First-principles data

r2SCAN meta-GGA predicts that Pa3P4 [I-43d, No. 220] has a Vzz at the P nucleus of -0.63 ×10²¹ V/m² and an asymmetry parameter of the electric field gradient at P of 0.00.

r²SCAN+rVV10 predicts that Na3LiPu2Te6 [C2/m, No. 12] has a Vzz at the Li nucleus of 0.008 ×10²¹ V/m², an asymmetry parameter of the electric field gradient at Li of 0.28, a magnitude of CQ(Li) of 0.0080 MHz and a Li NQR frequency ν_NQR (highest line) of 0.004 MHz.

r2SCAN meta-GGA gives LiZn(CO3)(OH) [Pmn2_1, No. 31] a Vzz at the C nucleus of 2.97 ×10²¹ V/m² and an asymmetry parameter of the electric field gradient at C of 0.08.

r²SCAN+rVV10 predicts that Bi2In3S7 [Cmc2_1, No. 36] has a Vzz at the Bi nucleus of 9.35 ×10²¹ V/m², an asymmetry parameter of the electric field gradient at Bi of 0.51, a magnitude of CQ(Bi) of 95.4 MHz and a Bi NQR frequency ν_NQR (highest line) of 15.6 MHz.

r2SCAN meta-GGA gives Hf4InC2P [P-6m2, No. 187] a Vzz at the P nucleus of 0.01 ×10²¹ V/m².

r²SCAN+rVV10 gives ScPSe2S2 [P-1, No. 2] a Vzz at the Sc nucleus of -1.58 ×10²¹ V/m², an asymmetry parameter of the electric field gradient at Sc of 0.72, a magnitude of CQ(Sc) of 8.41 MHz, a Sc NQR frequency ν_NQR (highest line) of 1.70 MHz, a Vzz at the P nucleus of -1.50 ×10²¹ V/m² and an asymmetry parameter of the electric field gradient at P of 0.11.

r2SCAN meta-GGA predicts that SrYCu2O5 [P4/mmm, No. 123] has a Vzz at the Sr nucleus of 5.54 ×10²¹ V/m², an asymmetry parameter of the electric field gradient at Sr of 0.00, a magnitude of CQ(Sr) of 40.8 MHz, a Sr NQR frequency ν_NQR (highest line) of 6.81 MHz, a Vzz at the Y nucleus of -2.72 ×10²¹ V/m² and an asymmetry parameter of the electric field gradient at Y of 0.00.

r²SCAN+rVV10 predicts that MgIn4Bi3 [P-1, No. 2] has a Vzz at the Mg nucleus of -0.81 ×10²¹ V/m², an asymmetry parameter of the electric field gradient at Mg of 0.50, a magnitude of CQ(Mg) of 3.91 MHz and a Mg NQR frequency ν_NQR (highest line) of 1.12 MHz.